First-principles data

We ran PET-OMAD-S (machine-learned potential) on tin monoselenide (F-43m) and found that its ΔE relative to the B1 phase is 320.2 meV/atom.

When CoPdZn3 (P4/mmm) is calculated with DFT (PBE), the formation energy is -0.21 eV atom⁻¹.